Calculated properties

We ran r²SCAN+rVV10 on Bi2CrSe4 (C2/m) and found that its n(Bi 6s) per atom summed over filled states is 1.9, its occupied Bi 6s band center relative to the Fermi level is -11.47 eV, its n(Bi 6p) per atom summed over filled states is 2.3, its n(Cr 3d) per atom summed over filled states is 4.8, its occupied Cr 3d band center relative to the Fermi level is -2.27 eV and its n(Se 4p) per atom summed over filled states is 4.6.
When CsCoAmS3 (Cmcm, #63) is calculated with r²SCAN+rVV10, the n(Cs 5p) per atom summed over filled states is 6.0, the occupied Cs 5p band center relative to the Fermi level is -8.58 eV, the n(Co 3d) per atom summed over filled states is 7.4, the occupied Co 3d band center relative to the Fermi level is -2.75 eV, the n(Am 6d) per atom summed over filled states is 2.2 and the n(Am 5f) per atom summed over filled states is 6.4.
When K7BaLu2B15O30 (R32, #155) is calculated with r2SCAN, the n(K 3p) per atom summed over filled states is 6.0, the K 3p-band center vs. VBM (occupied states) is -11.33 eV, the n(Ba 5p) per atom summed over filled states is 5.9, the Ba 5p-band center vs. VBM (occupied states) is -10.16 eV, the n(Lu 5d) per atom summed over filled states is 1.2 and the Lu 5d-band center vs. VBM (occupied states) is -2.71 eV.
When Ti4RhC2S (P-6m2) is calculated with r2SCAN, the n(S 3p) per atom summed over filled states is 4.6 and the occupied S 3p band center relative to the Fermi level is -5.19 eV.
When C4N5S3 (P-1, #2) is calculated with r²SCAN+rVV10, the n(C 2p) per atom summed over filled states is 2.3, the C 2p-band center vs. VBM (occupied states) is -7.00 eV, the n(N 2p) per atom summed over filled states is 3.4, the N 2p-band center vs. VBM (occupied states) is -4.62 eV, the n(S 3p) per atom summed over filled states is 3.2 and the S 3p-band center vs. VBM (occupied states) is -4.91 eV.
We ran r2SCAN on HfTi2PtN (P4/mmm, #123) and found that its n(Hf 5d) per atom summed over filled states is 2.9, its occupied Hf 5d band center relative to the Fermi level is -3.00 eV, its n(Ti 3d) per atom summed over filled states is 2.7, its occupied Ti 3d band center relative to the Fermi level is -2.23 eV, its n(Pt 5d) per atom summed over filled states is 8.9 and its occupied Pt 5d band center relative to the Fermi level is -3.72 eV.
We ran r2SCAN on La4Ni3Ge (Pmm2, #25) and found that its n(La 5d) per atom summed over filled states is 2.3, its occupied La 5d band center relative to the Fermi level is -1.82 eV, its n(La 4f) per atom summed over filled states is 0.2, its occupied La 4f band center relative to the Fermi level is -1.48 eV, its n(Ni 3d) per atom summed over filled states is 8.8 and its occupied Ni 3d band center relative to the Fermi level is -1.85 eV.
We ran r2SCAN on YbCdTiSbO7 (Imma, #74) and found that its n(Ti 3d) per atom summed over filled states is 1.9, its Ti 3d-band center vs. VBM (occupied states) is -3.57 eV, its n(Sb 5s) per atom summed over filled states is 0.6, its Sb 5s-band center vs. VBM (occupied states) is -8.29 eV, its n(Sb 5p) per atom summed over filled states is 1.0 and its Sb 5p-band center vs. VBM (occupied states) is -4.99 eV.
When Ba2CuTaS6 (P-3m1) is calculated with r2SCAN, the n(Ba 5p) per atom summed over filled states is 6.0, the occupied Ba 5p band center relative to the Fermi level is -12.71 eV, the n(Cu 3d) per atom summed over filled states is 9.4, the occupied Cu 3d band center relative to the Fermi level is -3.51 eV, the n(Ta 5d) per atom summed over filled states is 3.6 and the n(S 3p) per atom summed over filled states is 4.9.
When La2FeIr2 (Immm, #71) is calculated with r2SCAN, the n(La 5d) per atom summed over filled states is 2.2, the occupied La 5d band center relative to the Fermi level is -2.65 eV, the n(La 4f) per atom summed over filled states is 0.2, the occupied La 4f band center relative to the Fermi level is -2.13 eV, the n(Fe 3d) per atom summed over filled states is 6.5 and the occupied Fe 3d band center relative to the Fermi level is -3.35 eV.
We ran r²SCAN+rVV10 on C16H17NO3S2 (P-1, #2) and found that its n(C 2p) per atom summed over filled states is 2.7, its C 2p-band center vs. VBM (occupied states) is -5.34 eV, its n(H 1s) per atom summed over filled states is 0.7, its H 1s-band center vs. VBM (occupied states) is -5.64 eV, its n(O 2p) per atom summed over filled states is 4.3 and its O 2p-band center vs. VBM (occupied states) is -4.56 eV.
When V2Zn3 (I4/mmm, #139) is calculated with r2SCAN, the n(V 3d) per atom summed over filled states is 4.2, the occupied V 3d band center relative to the Fermi level is -1.45 eV, the n(Zn 3d) per atom summed over filled states is 10 and the occupied Zn 3d band center relative to the Fermi level is -7.48 eV.
When PuTc4As2 (Cmmm) is calculated with r2SCAN, the n(Pu 6d) per atom summed over filled states is 2.4, the n(Pu 5f) per atom summed over filled states is 5.4, the occupied Pu 5f band center relative to the Fermi level is -1.03 eV, the n(Tc 4d) per atom summed over filled states is 6.1, the occupied Tc 4d band center relative to the Fermi level is -2.62 eV and the n(As 4s) per atom summed over filled states is 1.4.
We ran r2SCAN on YNi4ZnGa2 (R-3m, #166) and found that its n(Ga 4s) per atom summed over filled states is 1.3, its occupied Ga 4s band center relative to the Fermi level is -7.23 eV, its n(Ga 4p) per atom summed over filled states is 2.7 and its occupied Ga 4p band center relative to the Fermi level is -3.43 eV.
When SrGaSbO5 (C2/c, #15) is calculated with r2SCAN, the n(Ga 4s) per atom summed over filled states is 0.5, the Ga 4s-band center vs. VBM (occupied states) is -5.42 eV, the n(Ga 4p) per atom summed over filled states is 0.8, the Ga 4p-band center vs. VBM (occupied states) is -3.10 eV, the n(Sb 5s) per atom summed over filled states is 0.7 and the Sb 5s-band center vs. VBM (occupied states) is -7.89 eV.
When Ca3Rh2Ge7 (Cmmm, #65) is calculated with r2SCAN, the n(Rh 4d) per atom summed over filled states is 8.5, the occupied Rh 4d band center relative to the Fermi level is -3.08 eV, the n(Ge 4s) per atom summed over filled states is 1.6, the occupied Ge 4s band center relative to the Fermi level is -8.50 eV, the n(Ge 4p) per atom summed over filled states is 2.9 and the occupied Ge 4p band center relative to the Fermi level is -3.07 eV.